Computed values

Ba<sub>2</sub>IrPtSe<sub>6</sub> [Fm-3m, cubic] / LAK / formation energy: -0.71 eV per atom
KAg<sub>2</sub>MnO<sub>3</sub> [Pnma, orthorhombic] / PBE+U / formation energy: -1.04 eV per atom
Ti<sub>3</sub>MoAl<sub>2</sub> [Cmmm, orthorhombic], -3% biaxial strain in the (100) plane / EAM (force field) / E(ε) − E(0): 18.79 meV atom⁻¹ / ⟨σ<sub>∥</sub>⟩ (tension positive): -6.039 GPa
NOClF4 [I4cm], at 2 GPa / PBEsol+D3(BJ) / calculated smallest valence-to-conduction band gap at the same k-point: 1.864 eV
MgTaRuCu [F-43m, cubic] / DFT-LDA / density of states N(E) averaged over approximately E<sub>F</sub> ± 0.2 eV: 0.655 states/eV per atom / mean Fermi speed: 3.948 10⁵ m/s
Mg<sub>2</sub>NiAg [Fm-3m, cubic] / r2SCAN meta-GGA / C<sub>44</sub>: 59.16 GPa / Poisson's ratio ν<sub>H</sub> in the Hill approximation: 0.322 / longitudinal sound speed in the polycrystalline material: 4.745 km/s / S-wave velocity of the polycrystalline material: 2.430 km/s / θ<sub>D</sub>^el: 322.5 K
CaH<sub>2</sub> (calcium hydride) [Fm-3m, cubic], -1% biaxial strain in the (001) plane / HSE06 hybrid DFT / density: 1.779 g cm⁻³ / ⟨d<sub>NN</sub>⟩: 2.337 Å / minimum first-shell distance around Ca: 2.337 Å / largest Ca–ligand distance in the first coordination shell: 2.337 Å / out-of-plane strain ε<sub>⊥</sub> for the (001) orientation: 0.378 % [experiment: unstrained CaH2 (distorted PbCl2 type, Pnma): density = 1.9 g/cm³]
La<sub>3</sub>LuNi<sub>4</sub>Sn<sub>2</sub> [Amm2, orthorhombic] / DFT (PBEsol) / volume: 20.7 Å³ per atom